Simulation summary

| crystal | space group | case | functional | remark | result |
|---|---|---|---|---|---|
| Zr₃Li | #139 | Hf-on-Li substitution, 1 out of 8 | SevenNet-l3i5 (machine-learned potential) | - | substitution energy -0.49 eV |
| Ti2InS | R3m | - | r2SCAN meta-GGA | - | density of states within about 0.4 eV of the Fermi level 0.721 states/eV per atom |
| Sn₂CuAuPd | - | (112̄0) thin film, thickness t ≈ 9 Å (ordered-cell indices) | BEEF-vdW | - | density of states within about 0.2 eV of the Fermi level 0.390 states/eV per atom |
| Mo₂V | #11 | (0 0 1) slab, 14.9 Å thin film | DFT (PBEsol) | - | computed band gap 0.00 eV |
| SnRh₂Fe | #139 | (1 0 0) slab, 8.2 Å thin film | HSE03 | - | work function 4.35 eV |
| Ga7AlTe4Se4 | P3m1 | neutral Ga vacancy (site 3 of 7), 48-atom cell, from the pure elements | MACE-MPA-0+D3(BJ) (machine-learned potential) | - | formation energy 1.62 eV |
| dinickel germanide | #189 | As-on-Ge substitution (site 1 of 2), 1 out of 9 | optB86b-vdW | doubtful: it includes the strain energy of another functional's geometry | substitution energy 0.17 eV |
| zeta-niobium pentoxide | - | Lu-on-Nb substitution, 1 out of 8 | DFT-LDA | - | net spin moment of the cell 1.998 μB; largest spin moment on one atom 0.567 μB |
| Pt₃Sr | #166 | neutral vacant Pt site (site 2 of 3), 36-site supercell | r2SCAN meta-GGA | - | density of states within about 0.4 eV of the Fermi level 0.527 states/eV per atom |
| Cr₂ZnBaO₈ | #148 | neutral vacant Cr site, 36-atom supercell, referenced to the pure elements | HSE06 hybrid DFT | - | formation energy 13.99 eV |
| Sc2CoAl8 | P4/mmm | Ti substituting for Sc, 1 in 8 | r2SCAN+SOC | - | substitution energy 0.35 eV |
| Sr3MgIn2 | P4/mmm | (110) surface, 5.7 Å film | N12 | doubtful: it includes the strain energy of another functional's geometry | surface energy 0.59 J/m² |
| Mn₂YPN | #63 | - | r2SCAN+rVV10 | - | density of states within about 0.2 eV of the Fermi level 0.413 states/eV per atom; spin polarisation near the Fermi level 14.78 %; largest spin moment on one atom 2.403 μB |
| K₂RbI₃ | #71 | (0 1 0) slab, 10.7 Å thin film | r2SCAN meta-GGA | - | electron affinity 1.26 eV |
| GaNi₄Ta | #12 | (0 1 0) slab, 7.8 Å thin film | r2SCAN+rVV10 | - | work function 4.70 eV |
| Sn₂ZnFeO₆ | #146 | - | r2SCAN meta-GGA | doubtful: the run may have ended in a false, metastable or unconverged electronic or spin state | density of states within about 0.4 eV of the Fermi level 0.288 states/eV per atom; spin polarisation near the Fermi level -94.42 %; largest spin moment on one atom 3.631 μB |